Computed values

r²SCAN gives AgInGa2 in C2/m a mean Bader charge (Ag) of -0.33 e, a mean Bader charge (In) of 0.18 e and a mean Bader charge (Ga) of 0.07 e.
r2SCAN+U gives TiTa3O6 in R-3 a shear modulus of 83.3 GPa, a Young's modulus of 215 GPa, a Poisson ratio of 0.29, a density of 8.75 g/cm³, a hydrostatic bulk modulus of 171 GPa and a universal anisotropy index of 0.72.